Simulation summary

When β-V₂O₅P (space group I4₁/amd, tetragonal) is calculated with HSE06, the theoretical single-spin-channel band gap is 5.11 eV.
When NbTl₂O₃F (space group I4mm, tetragonal) is calculated with r2SCAN+rVV10 shifted to the HSE06 gap, the refractive index at 589 nm (E ⊥ c) is 2.40 and the nc(589 nm) is 2.32.
We ran r2SCAN on Ga₂Ag₉Ca₃ (space group Immm, orthorhombic) and found that its reflectance at 450 nm is 74 %, its reflectance at 550 nm is 77 %, its reflectance at 633 nm is 78 % and its reflectance at 650 nm is 78 %.
When GdPSeS₃ (space group P1̄, triclinic) is calculated with r2SCAN+rVV10 shifted to the HSE06 gap, the optical absorption edge at 1 μm⁻¹ (direct transitions only) is 3.01 eV, the theoretical excess of the optical onset over the energy gap is 0.29 eV, the optical absorption edge at 10 μm⁻¹ (direct transitions only) is 3.60 eV, the α_dir(589 nm) is 0.00 per μm and the limiting efficiency of a 0.5-micrometre-thick solar cell based on the direct absorption spectrum is 3.8 %.
When PtCo₂Zr (space group P4/mmm, tetragonal) is calculated with r2SCAN, the avg. spin mag. moment per Co (own + induced) is 0.90 μB.
We ran r2SCAN on Al₂GaSc₅ (space group I4/mcm, tetragonal) and found that its real part of the relative permittivity at 633 nm is -3.2 and its imaginary permittivity ε″ at 633 nm is 12.
When SrBa₂S₃ (space group P3̄m1, trigonal) is calculated with r2SCAN+rVV10 shifted to the HSE06 gap, the static index of refraction (electronic only) is 2.10, the high-frequency dielectric constant is 4.39, the index of refraction n for 589 nm light is 2.19, the Δn (long-wavelength limit) is 0.004, the Δn(589 nm) is 0.005 and the Abbe number is 15.
We ran r2SCAN on RhLa₂CaBa (space group P4/mmm, tetragonal) and found that its magnitude of the Ca quadrupole coupling constant is 6.23 MHz, its highest NQR transition frequency for Ca is 1.33 MHz, its principal EFG component Vzz at the La site is -5.92 ×10²¹ V/m², its lanthanum electric field gradient (EFG) asymmetry parameter is 0.67, its magnitude of the La quadrupole coupling constant is 29.5 MHz and its highest NQR transition frequency for La is 6.01 MHz.
We ran HSE06 on Au₂Ba₃Sb₂ (space group C2/m, monoclinic) and found that its theoretical band gap Eg is 0.00 eV.
We ran r2SCAN with spin–orbit coupling on PbAg₂P₂O₇ (space group P1̄, triclinic) and found that its valence-band spin splitting is 0.00 meV, its valence-band spin-splitting coefficient α is 0.00 eV Å, its energy separation of the spin-split conduction bands is 0.00 meV and its linear spin-splitting coefficient of the conduction band is 0.00 eV Å.
When Zn₆Ni₇Ge₂ (space group Fd3̄m, cubic) is calculated with r2SCAN, the absorption cross section per unit volume of a small sphere in water from 400 to 700 nm is 26 μm²/μm³ and the absorption cross section per unit volume of a small sphere in water from 700 to 1350 nm is 5.2 μm²/μm³.
We ran r2SCAN+rVV10 on SrLa2InO (space group P4/mmm) and found that its closest La–O contact distance is 2.54 Å, its closest Sr–O contact distance is 2.56 Å and its closest Sr–In contact distance is 3.59 Å.
When SnLa₂Ca (space group P4/mmm, tetragonal) is calculated with r2SCAN, the rigidity modulus is 23.0 GPa, the Young's modulus is 57.5 GPa, the Poisson's ratio is 0.25, the ρ is 5.64 g/cm³, the incompressibility K is 38.4 GPa and the universal anisotropy is 1.1.
We ran r2SCAN on NdCoAl4 (space group Pmma) and found that its product of resistivity and electron mean free path along the least favourable axis is 53.7 ×10⁻¹⁶ Ω m².
We ran r2SCAN on Rb2YTe3O12 (space group R-3m) and found that its principal EFG component Vzz at the Te site is -24.6 ×10²¹ V/m² and its tellurium electric field gradient (EFG) asymmetry parameter is 0.22.
When CoSrP (space group P4/nmm, tetragonal) is calculated with r2SCAN+rVV10, the hyperbolic spectral bandwidth Δ(ħω) is 0.00 eV and the mean ε2 over 800–2500 nm (interband only, no Drude term) is 28.
We ran r2SCAN on ZnNi₁₄Ta (space group P4/mmm, tetragonal) and found that its intraband plasma frequency is 3.33 eV, its RMS Fermi velocity is 2.24 ×10⁵ m/s, its ρλ is 13.8 ×10⁻¹⁶ Ω m², its smallest principal plasma frequency is 2.71 eV, its maximum plasma energy ħω_p is 3.61 eV and its ρλ product along the best axis is 12.6 ×10⁻¹⁶ Ω m².
When ZnBaAsH (space group P3m1, trigonal) is calculated with r2SCAN shifted to the HSE06 gap, the static index of refraction (electronic only) is 2.94, the high-frequency dielectric constant is 8.66, the index of refraction n for 589 nm light is 3.70, the Δn (long-wavelength limit) is 0.345, the Δn(589 nm) is 0.906 and the optical absorption edge at 1 μm⁻¹ (direct transitions only) is 2.07 eV.
When Al₇Mn₅Y (space group Cm, monoclinic) is calculated with r2SCAN, the volume dependence of the magnetic moment, ∂ln m/∂ln V is 1.27 and the incompressibility K is 87.4 GPa.
When AuNaO (space group I4/mmm, tetragonal) is calculated with r2SCAN, the principal EFG component Vzz at the Na site is -1.53 ×10²¹ V/m², the sodium electric field gradient (EFG) asymmetry parameter is 0.48, the magnitude of the Na quadrupole coupling constant is 3.86 MHz, the highest NQR transition frequency for Na is 2.00 MHz, the principal EFG component Vzz at the O site is -11.1 ×10²¹ V/m² and the oxygen electric field gradient (EFG) asymmetry parameter is 0.27.
We ran r2SCAN on Ga₆Pt₂Pd (space group P3̄m1, trigonal) and found that its bulk elastic modulus is 126 GPa.
We ran r2SCAN on Hf3AlO (space group Cmcm) and found that its DOS at EF with SOC is 0.48 per eV per atom and its atomization energy per atom with SOC is 6.21 eV per atom.
We ran r2SCAN on AuCaBa₂O₆ (space group Fm3̄m, cubic) and found that its net spin moment μS from a spin-orbit calculation is 0.82 μB per formula unit.
When PbAgAsO₄ (space group P1̄, triclinic) is calculated with HSE06, the theoretical Eg (direct) is 3.71 eV, the theoretical Eg^SOC is 3.29 eV and the theoretical minimum direct band gap with spin-orbit coupling is 3.56 eV.